Simulation summary

Crystal, Symmetry, System, Theory, Remark, Result
diffusion of the pair of substitutional S and a vacancy on Ni sites along the (110) twin boundary in MnP-type NiSi, -, -, DFT-PBEsol, not checked against measurements, segregation energy relative to the same defect in bulk NiSi (negative = favourable) -0.85 eV
"initially bare diamond(100), with symmetric dimers (2×1), then modified (added F: 7.9 per nm²)", -, "recoil ejection of F from the surface, kick along the outward normal to the F atom, which has 1 F-C bond to the surface and is outermost, 1.01 nm² cell at 0 K, one trajectory after a recoil of 5.645 eV", r2SCAN molecular dynamics, -, maximum force opposing ejection of the F atom 4.54 eV/Å; vertical distance risen by F at the point of strongest force 0.44 Å; polar angle of the outgoing velocity as the F comes free 20 degrees; in-plane kinetic energy of F on leaving the surface 0.06 eV; instantaneous kinetic energy of the substrate atoms as the F breaks clear 0.31 eV; maximum atomic displacement in the slab as the F atom clears the surface 0.13 Å
4H-CSi, -, "vanadium at the Si position neighboring a C vacancy, 4H polytype, charge 0, spin 1/2, on the hexagonal site of C and the hexagonal site of Si, about Cs symmetry, nucleus: Si with 3 C at 1.88 to 1.93 Å, 2.72 Å from the atom with the most spin", PBEsol on HSE06 geometries, the isotropic part lacks core polarization, isotropic HFCC of ²⁹Si 73.9 MHz; axial component b of the ²⁹Si hyperfine tensor (A∥ = a + 2b) 6.76 MHz
gas-phase oxidative insertion of Ir(Me-amd)(CO)2 into CH3OH to form IrH(Me-amd)(CH3O)(CO)2, -, "Me-amd: N,N'-dimethylacetamidinate", PW6B95-D3(BJ)//ωB97X-D3(BJ), the same calculation in ωB97M-V missed its lab check on activation energies, ΔH‡(298 K) relative to separated reactants on the singlet surface 158.3 kJ mol⁻¹
gaseous RuEt(CO), -, name: carbonyl(ethyl)ruthenium, G0W0@ωB97X-D3(BJ)//ωB97X-D3(BJ), not checked against measurements, "binding energy of occupied level 13, counted from the highest, with levels of like energy grouped 15.4 eV; binding energy of occupied level 14, counted from the highest, with levels of like energy grouped 15.8 eV; binding energy of occupied level 15, counted from the highest, with levels of like energy grouped 17.8 eV; binding energy of occupied level 16, counted from the highest, with levels of like energy grouped 20.2 eV; binding energy of occupied level 17, counted from the highest, with levels of like energy grouped 24.5 eV; binding energy of occupied level 18, counted from the highest, with levels of like energy grouped 33.3 eV"
first transition state in the aqueous cleavage of the Ge-O bond of Ge(GeH3)(OH)2-OGeH3 (a cluster model of germanium's native oxide) by HF with H3O⁺, -, "3 further explicit waters, etchant at 1 mol/L, its parts already together, associative path; at this point: Ge-F forms and H transfer", ωB97M-V/SMD//B3LYP-D4, -, Wiberg bond index of the Ge–O bond to the leaving group 0.57; q_IAO(central Ge) 1.33 e; IAO charge on the leaving O -0.77 e; Wiberg bond index of the forming Ge–F bond 0.09
monoclinic HfO2, -, "S–Sr complex (SO–SrHf), charge state +2, at the O site coordinated by 3 Hf at 2.04–2.14 Å", DFT-r2SCAN, -, "Bader effective charge of an individual O atom at a distance of 3.3 Å from the defect center -1.37 e; Bader effective charge of an individual O atom at a distance of 3.4 Å from the defect center -1.33 e; Bader effective charge of an individual Hf atom at a distance of 3.5 Å from the defect center 2.59 e; Bader effective charge of an individual Hf atom at a distance of 3.7 Å from the defect center 2.60 e; Bader charge of one O atom 4.0 Å from the defect center (lower value of the 2 types at that distance) -1.33 e; partial charge q from Bader analysis of one O atom 4.0 Å away from the defect center, the higher in signed value of 2 types there -1.26 e"
amorphous phase of CaMgSi2O6, -, "reaction Si-O + NH3 → Si-NH2 + H-O of one molecule with one Si-O bond, for cleavage of one typical Si–O bond of length 1.68 Å, Si center bound to 4 O, departing O bound to 2 Si and 1 Ca, angles at O of 89° and 124° to the bond", transition-state theory on r2SCAN+rVV10, "not checked against measurements; a learned potential made the glass; other bonds change too; the search is unsure in glasses with a metal; the highest of 2 saddles; includes the molecule's move from another atom, where it may react more easily; rough, as the saddle's unstable mode wasn't resolved; no tunnelling or back reaction", log10 of the first-order rate constant in s⁻¹ at 400 °C for a molecule adjacent to the bond 8.6; log10 of the first-order rate constant in s⁻¹ at 900 °C for a molecule adjacent to the bond 10.3
reaction 5 Ni(Me-amd)2(g) + 7/2 Al(CH3)3(g) → Ni5Al3(s) + 1/2 Al(Me-amd)(CH3)2(g) + 19/2 CH3CHNCH3(g) + 19/2 HCN(g) + 19/2 CH4(g), -, "Me-amd: N,N'-dimethylacetamidinate", optB88-vdW//rev-vdW-DF2, "this method missed its lab check, putting depositions too far uphill", "electronic energy change of the reaction, ΔE 1.95 eV; ΔG at 200 °C with each gas at 1 bar -12.91 eV; ΔG at 300 °C with each gas at 1 bar -15.70 eV; ΔG at 400 °C with each gas at 1 bar -18.45 eV"
"hydroxylated monoclinic ZrO2(-111), with 4.5 bridging OH per nm²", -, "band of the O-H stretch of hydrogen-bonded OH bonded to two Zr (one mode per cell) at the reacting site before the step O-H* + O-HfCl3* → (O)2HfCl2* + HCl (earlier: HfCl4 binds at O-H and loses Cl as HCl), 1.3 nm² cell", DFT-PBEsol, such values missed their lab check in r2SCAN+rVV10, harmonic wavenumber 3439 cm^-1
monoclinic Ga2O3, -, "Be–F complex (BeGa–FO), charge +1, spin 1/2, on the Ga site with 4 O at a mean 1.84 Å and the O site with 3 Ga at a mean 1.91 Å, about C1 symmetry, nucleus: Ga with 4 O at 1.83 to 1.87 Å, 3.25 Å from the atom with the most spin", DFT-HSE06, the isotropic part lacks core polarization, gallium-69 hyperfine parameter along the principal axis of weakest coupling -23.4 MHz; ⁶⁹Ga A-tensor eigenvalue of intermediate magnitude -24.8 MHz; largest-magnitude principal value of the ⁶⁹Ga hyperfine tensor -25.2 MHz
amorphous In-Ga-O with In:Ga = 1:1, -, "O atom (neighbours Ga at 1.98 Å (which has 5 O), In at 2.15 Å (6 O), In at 2.17 Å (6 O), In at 2.25 Å (5 O); 2.03 Å from the defect) at an O vacancy holding one H (charge +1; as H on metal; the missing O was bonded to 2 In and 2 Ga; nearest metals Ga at 1.6 Å, In at 2.2 Å, In at 2.3 Å, Ga at 2.6 Å and Ga at 3.6 Å)", HSE06 ΔSCF on r2SCAN geometries, "not checked against measurements; a learned potential made the glass; without the cell's charged background, about 0.2 eV higher per unit of positive charge", O 1s XPS binding energy shift vs. the mean over O atoms in the defect-free film 0.02 eV
MgZnO2 (Pmc2₁) with 12.5% Al substitution for Mg (2.6×10²¹ cm⁻³), -, "periodically doped ordered alloy, neutral impurities, r2SCAN cell parameters from before doping, excluding SOC", DFT-r2SCAN, not checked against measurements, "M_rms·V_cell for dopant scattering of electrons (q = 0.96 Å⁻¹, states 1.88 eV from Ec) 17 eV Å³"
the aqueous cleavage of the Ti-N bond of TiF3-NH2 (a cluster model of the oxidised surface of a nitride of Ti) by H2O2 (keeping its O-O bond), -, "3 further explicit waters, etchant at 1 mol/L, a path on which the metal first binds the new group", r2SCAN-D4/SMD//B3LYP-D4, this method missed its lab check; includes the metal's uptake of water; the metal may hold too few waters, "ΔG of the reactant complex vs. separated reactants (25 °C) -107.4 kJ mol⁻¹; ΔG of the first intermediate (bond unbroken, new non-aqua ligand on the metal) vs. separated reactants at 25 °C -100.9 kJ mol⁻¹; Gibbs free energy of TS2 (3 H transfers) relative to the separated reactants at 25 °C -94.1 kJ mol⁻¹; relative free energy of the bond-intact second intermediate bearing a new non-aqua ligand on the metal (25 °C, sum of isolated reactants set to zero) -133.0 kJ mol⁻¹; Gibbs energy of the third activated complex (breaking of the Ti-N bond and transfer of H) minus that of the separated reactants at 25 °C -91.9 kJ mol⁻¹; product-complex free energy at 25 °C, referenced to the free reactants -157.4 kJ mol⁻¹"
amorphous In-Ga-Zn-O (In:Ga:Zn = 2:1:1), -, "Ga atom (neighbours O at 1.80, 1.83, 1.86 and 1.87 Å; nearest metal Zn at 3.13 Å; 2.27 Å from the defect) at interstitial H (charge +1; as a hydroxyl; nearest metals Ga at 2.3 Å, In at 2.6 Å, In at 2.8 Å, Ga at 3.1 Å and In at 3.2 Å)", DFT-r2SCAN, "not checked against measurements; a learned potential made the glass; includes a lasting rearrangement of the glass; without the cell's charged background, about 0.2 eV higher per unit of positive charge; with the core hole its sign may differ", Ga 1s BE shift (initial state only) vs. mean Ga BE of the defect-free film -0.10 eV; initial-state ΔBE(Ga 1s) vs. the same atom without the defect 0.36 eV
"H-containing amorphous SiOCN (11 at.% H, simulated as Si40O40N18C10H14)", -, "reaction Si-N + HBr → Si-Br + H-N of one molecule with one Si-N bond, for one 1.78 Å bond taken as typical, with N (3-fold coordinated by Si, at 109° and 126° to the bond) displaced from the attacked Si (coordinated to 1 O, 2 N and 1 C)", r2SCAN+rVV10, this method missed its lab check on reaction energies; the glass is a bond-switching model; the attacked bond doesn't fully break, G(products) − G(reactants) at 25 °C with each gas at 1 bar 1.31 eV; G(products) − G(reactants) at 400 °C with each gas at 1 bar 1.91 eV; G(products) − G(reactants) at 900 °C with each gas at 1 bar 2.68 eV
[Te(C3H3O4)(OH)3] dissolved in water, -, "seesaw, singlet, ligand bound by 1 carboxyl O, protonated at carboxyl O; ligand, in any protonation state: malonate", B3LYP-D4/C-PCM with no outer waters, -, O-H bond distance (most positive H) 0.976 Å; zero-point vibrational energy (ZPVE) 278.0 kJ mol⁻¹; coordination number of Te 4
α-cristobalite SiO2(101) with 4.9 single silanols per nm², -, "band of the skeletal bend at B bonded to two Cl and O (one mode per cell) at the reacting site after the step O-H* + BCl3 → O-BCl2* + HCl, 1.6 nm² cell", r2SCAN+rVV10, "such values missed their lab check in r2SCAN+rVV10; the product may have lower forms; less sure, as it couples to atoms that were held", harmonic wavenumber 500 cm^-1; harmonic frequency ω of the deuterated analog (D for H) 499 cm^-1
amorphous Ga-Zn-O with Ga:Zn = 1:5, -, "Zn atom (bonded to 5 O at 1.98 to 2.29 Å), pristine structure from quench run 6", HSE06 on r2SCAN geometries, such values missed their lab check; a learned potential made the glass, ⁶⁷Zn quadrupole coupling C_Q (eQV_zz/h) 16.0 MHz
Ir monomer on Pt(111), -, -, transition-state theory on PBEsol with r2SCAN+rVV10's prefactor, the same calculation in r2SCAN+rVV10 missed its lab check on barriers, hopping rate per path in the easiest direction at 25 °C 2.4e+06 s⁻¹; hopping rate per path in the easiest direction at 100 °C 4.1e+07 s⁻¹; hopping rate per path in the easiest direction at 250 °C 1e+09 s⁻¹; hopping rate per path in the easiest direction at 400 °C 6.1e+09 s⁻¹
zinc oxide ZnO, -, "Re at the Zn position (ReZn), charge +2, spin 3/2, about Cs symmetry, nucleus: Zn with 4 O at 1.92 to 2.09 Å, 3.06 Å from the atom with the most spin, mean of 2 alike", PBEsol on HSE06 geometries, another electronic state than HSE06's; the isotropic part lacks core polarization, isotropic part of the zinc-67 hyperfine coupling 12.1 MHz; ⁶⁷Zn anisotropic hyperfine constant b (A∥ = a + 2b) 0.21 MHz
gallium phosphide GaP, -, "Mg–Zn complex (MgGa–ZnGa), charge -1, spin 1/2, about Cs symmetry, nucleus: P with 3 Ga at 2.33 to 2.35 Å and 1 Mg at 2.48 Å, 4.05 Å from the atom with the most spin", PBEsol on HSE06 geometries, probably depends on the cell's size, spin-up minus spin-down electron count in the atom's Voronoi cell 0.044 electrons
"layered hexagonal AlN co-doped with 8.33 cat% Li and 8.33 cat% V, held flat", -, "fully relaxed Al40Li4V4N48 supercell, one special quasi-random structure", DFT-r2SCAN, "not checked against measurements; a structure has almost no gap, so the k-mesh may be too coarse", energy relative to the wurtzite-type (B4) structure 81.6 meV per formula unit
amorphous In-Ga-Zn-O (In:Ga:Zn = 2:1:2), -, "O atom (bonded to 1 Ga and 2 Zn at 1.80 to 1.95 Å), pristine structure from quench run 6", DFT-r2SCAN, "such values missed their lab check; a learned potential made the glass; the sign means little, as η is near 1", ¹⁷O quadrupolar coupling constant C_Q 3.68 MHz; quadrupole asymmetry parameter η 0.99
iridium silicide IrSi, "Pnma, no. 62", "vacancy-assisted Nb migration, Ir-site species + V_Ir pair, cell setting with b < a < c", DFT-r2SCAN, -, net Bader charge of the Nb atom in the transition state 1.08 e; magnetic moment of Nb at the transition state 0 Bohr magnetons; relaxation volume ΔV_rel at the transition state 5.5 Å^3; minimum Nb-Si distance at the transition state 2.52 Å; minimum Nb-Ir distance at the transition state 2.86 Å
Si-terminated RhSi(011) (MnP type) with subsurface interstitial O, -, "axes b < a < c, O adlayer of 10.1 atoms/nm² (8 per cell), minimum-energy site ≤ 2.15 Å deep for the most weakly bound atom, with the rest left on the surface", RPBE on rescaled rev-vdW-DF2 geometries, "the same calculation in rev-vdW-DF2 missed its lab check on pure metals; the layer reconstructs the surface, and other reconstructions may be lower; a whole plane shifted sideways, so it may depend on the slab's size; metastable, as a structure with a displaced host atom lies lower; reference state: metastable, as a structure with a displaced host atom lies over 1 eV lower", energy difference ΔE with respect to O at the surface adsorption site 0.55 eV
"Ir(111) with 0.25 ML of O in fcc hollows, (2×2)", -, "band of the O-H stretch of weakly hydrogen-bonded OH bonded to two Ir (one mode per cell) at the reacting site after the step RuCp2 → C10H9Ru* + H* (RuCp2 dissociates at a C-H bond of a ring), in-plane cell area of 1.0 nm²", rev-vdW-DF2, such values missed their lab check in r2SCAN+rVV10; the product may have lower forms, harmonic wavenumber 3058 cm^-1
solid phase of Os3(CO)10H2, -, "P-1 phase, molecular solid, 2 formula units in each primitive cell", rev-vdW-DF2, this method missed its lab check on differences between like compounds; this functional's sublimation energies depend on the pseudopotentials, static sublimation energy without vibrational contributions 104.3 kJ mol⁻¹; latent heat of sublimation at 298 K 99.4 kJ mol⁻¹; E(unrelaxed isolated molecule) − E(crystal per molecule) 109.1 kJ mol⁻¹; molecular relaxation energy (gas-phase minimum minus isolated molecule at its crystal geometry) -4.8 kJ mol⁻¹
amorphous In-Ga-Zn-O (In:Ga:Zn = 2:1:3), -, "mean spectrum of 8 random O atoms, defect-free, melt-quenched sample 2, broadened by 1 eV, energy scale aligned to the experimental peak of ZnO", r2SCAN with a full core hole, such values missed their lab check; a learned potential made the glass, photon energy at which the O K-edge absorption cross section first reaches 0.25 Mb 531.97 eV; spectral centroid Ec of the oxygen K-edge absorption in the range 528 to 548 eV 538.42 eV; O K-edge XAS peak position (only peak) 534.8 eV
amorphous In-Zn-O with In:Zn = 2:1, -, "In atom (bonded to 5 O; 2.85 Å from the defect) at interstitial H (charge +1; as a hydroxyl; nearest metals Zn at 2.5 Å, In at 2.6 Å, In at 2.6 Å, Zn at 2.7 Å and In at 2.8 Å)", HSE06 on r2SCAN geometries, "such values missed their lab check, which had only other elements; a learned potential made the glass", ¹¹⁵In NMR quadrupolar coupling parameter C_Q 80 MHz
"clean Y2O3(111) (bixbyite, space group Ia-3)", -, "O atom (in C5HF6O2; bonded to C, and to Y of the surface) of reacted hexafluoroacetylacetone (enol) (split into C5HF6O2 (on Y) and H (on O)), coverage 0.52 × 10¹⁴ cm⁻²", r2SCAN ΔSCF on r2SCAN+rVV10 geometries, "its lab check passed, but had no case like this; other products may be lower", ΔBE_initial(O 1s) vs. substrate peak 2.91 eV
titanium silicide TiSi, "Pnma, no. 62", "Al in solid solution, chemical potentials bounded by the elemental phases or spontaneous vacancy formation, competing compounds not considered", DFT-r2SCAN, this method missed its lab check, "activation energy for Si-vacancy-mediated diffusion at equilibrium under Ti-rich conditions, referenced to the most stable site 4.30 eV; equilibrium activation energy Q for diffusion via Si vacancies in the Si-rich limit, measured from its lowest-energy site 5.91 eV"